## Hf2SnO6 in I4/mmm, at 4 GPa
PBE results
hole effective mass (harmonic mean over directions): 0.868 m_0

## Cd5Zn3Te8 in Cm
PBE+D3(BJ) results
hole effective mass (harmonic mean over directions): 0.162 m_0

## SrBaZr2O6 in Fm-3m
PBE0 results
remark: doubtful: it includes the strain energy of another functional's geometry
relative energy E_rel (reference: Amm2 ordering): 3.327 meV/atom

## C1 Ge4 Si7 in Cm
LDA results
atomic volume: 18 Å^3/atom